Simulation summary

crystal  space group  case  functional  remark  result  experimental value
TaMoW2B2  Cmmm  -  PET-OMat-S (machine-learned potential)  -  atomic volume 12.7 Å³/atom  -
tetragonal intermetallic Pd₄Ag₅  #139  (001) facet, 7.9 Å thick film  r²SCAN+D3(BJ)  -  computed energy gap 0.00 eV  -
CdZnSeTe  Cc  (010) surface, 4.3 Å film  r²SCAN  -  electron affinity χ 3.26 eV  -
tetragonal zirconium titanium oxide (Zr₂TiO₆)  #136  (101) facet, 8.5 Å thick film  HSE06  -  E_surf 1.09 J m⁻²  -
orthorhombic ordered K₀.₅Li₀.₅Br  #63  -  DD-r²SCANH  -  computed largest spacing between adjacent energy levels near the Fermi level 7.422 eV; computed occupied-unoccupied gap 7.422 eV  -
orthorhombic Ga₂Al₅BAs₈  #42  neutral As vacancy (VAs) (site 2 of 4), pure-element reservoirs, 32-atom supercell  r²SCAN  -  formation energy E_f 4.27 eV  -
orthorhombic hafnium zirconium nitride (HfZr₂N)  #71  neutral O at an interstitial site (Oᵢ), 36 atoms per supercell  HISS  -  DOS within ~0.4 eV of EF 0.354 states/eV per atom  -
TiMnRuAl  F-43m  Co substituting for Mn, 1 in 8  GGA-PBEsol  doubtful  ΔE_sub -0.99 eV  -
tetragonal intermetallic Zr₂Co₂Al  #127  neutral Al on the Zr site (AlZr), 30 atoms per supercell  HSE06  -  DOS within ~0.4 eV of EF 0.588 states/eV per atom  -
tetragonal palladium silicide (Pd₂Si)  #129  -  TM  doubtful: it includes the strain energy of another functional's geometry  formation energy per atom -0.67 eV per atom  Pd2Si (P-62m): formation enthalpy -240 kJ/mol (298 K)
tetragonal cobalt silicide (CoSi₄)  #139  In dopant on a Si site (InSi), 1 out of 20  r²SCAN  -  DOS within ~0.4 eV of EF 0.259 states/eV per atom  -
tetragonal cobalt nickel selenide (Co₅NiSe₈)  #119  neutral Co vacancy (VCo) (6-fold site), 28 atoms per supercell  TASK  -  DOS within ~0.4 eV of EF 0.595 states/eV per atom  -
rhombohedral ordered Cd₀.₆₂₅Hg₀.₃₇₅S₀.₅Se₀.₅  #160  neutral Se interstitial (Seᵢ), 48 atoms per supercell  HSE06  -  computed largest spacing between adjacent energy levels near the Fermi level 1.008 eV; computed occupied-unoccupied gap 1.008 eV  -
CeRuSi3  I4mm  (100) surface, 10.4 Å film  r²SCAN  -  DOS within ~0.2 eV of EF 0.980 states/eV per atom  -
rhombohedral gallium telluride (Ga₇Te₁₀)  #155  Al dopant on a Te site (AlTe) (site 1 of 5), 1 out of 20  GGA-PBEsol  -  a 14.19 Å; unit cell dimension c 17.43 Å; average bond length at the dopant site (3 nearest neighbors) 2.533 Å; ΔV_atom/V_atom -3.152 %  -
tetragonal calcium zinc tungsten oxide (CaZnW₂O₈)  #82  -  r²SCAN  -  formation energy per atom -2.41 eV per atom  -
titanium sulfide (TiS₃)  -  sheet  SCAN  -  E_vac − E_VBM 5.55 eV  -
Zr2MoSi2  P4/mbm  C substituting for Si, 1 in 12  MS-B86bl  doubtful: it includes the strain energy of another functional's geometry  ΔE_sub 1.97 eV  -
monoclinic Hf₄Sn₄Ge₈SO₃₁  #8  -  mBEEF  -  computed largest spacing between adjacent energy levels near the Fermi level 1.666 eV; computed occupied-unoccupied gap 1.666 eV  -
InAl3Sb4  Cm  (010) surface, 8.9 Å film  LDA  doubtful: it includes the strain energy of another functional's geometry  E_surf 0.66 J m⁻²  -
triclinic ordered Ga₀.₅Al₀.₅As  #1  neutral Ga interstitial (Gaᵢ), pure-element reservoirs, 24-atom supercell  PET-OMat-S (machine-learned potential)  -  formation energy E_f 2.47 eV  -
tetragonal intermetallic CoCu₈  #139  (001) facet, 7.1 Å thick film  r²SCAN  -  mean distance to the closest neighbouring atom 2.495 Å; slab thickness between the outermost nuclei 5.348 Å; smallest interatomic separation 2.485 Å  -
orthorhombic calcium tin oxide (Ca₂SnO₄)  #55  Bi dopant on a Ca site (BiCa), 1 out of 8  r²SCAN  -  ΔE_sub 6.77 eV  -
tetragonal intermetallic Sr₃ScIn₁₂  #123  neutral Sc on the Sr site (ScSr) (site 2 of 2), 32 atoms per supercell  mTASK  -  DOS within ~0.4 eV of EF 0.444 states/eV per atom  -
V8Ni  I4/mmm  neutral O interstitial, 27-atom cell  r²SCAN-L  -  DOS within ~0.4 eV of EF 1.060 states/eV per atom  -
K2PtTeSe  C2/m  -  HSE06  -  formation energy per atom -1.00 eV per atom  -
monoclinic In₃Ga₃As₂Sb₄  #8  -  SevenNet-l3i5 (machine-learned potential)  -  polycrystalline shear modulus in the Voigt-Reuss-Hill approximation 16.90 GPa; polycrystalline Young's modulus (Hill) 44.42 GPa; Poisson's ratio (Voigt–Reuss–Hill average) 0.314; Vickers hardness HV from an empirical formula 2.552 GPa  -
tetragonal strontium manganese nickel germanide (SrMnNiGe₂)  #119  (100) facet, 4.1 Å thick film  PET-OMat-S (machine-learned potential)  -  E_surf 0.96 J m⁻²  -
orthorhombic intermetallic AuAg₃  #63  (001) facet, 9.4 Å thick film  TM  -  computed energy gap 0.00 eV  -
hexagonal ordered WSe₀.₅Te₁.₅  #187  Fe dopant on a W site (FeW) (site 1 of 3), 1 out of 12  rVV10  -  cell spin magnetic moment 2 μ_B; maximum local spin moment 1.665 μ_B  -
monoclinic ruthenium cobalt nickel germanide (Ru₂CoNiGe₄)  #8  (010) facet, 7.5 Å thick film  vdW-DF-cx  doubtful: it includes the strain energy of another functional's geometry  E_surf 1.85 J m⁻²  -
monoclinic hafnium molybdenum antimonide (HfMoSb₄)  #8  As dopant on a Sb site (AsSb) (next to 3 Hf and 2 Mo), 1 out of 32  HSE06  -  computed occupied-unoccupied gap 0.037 eV  -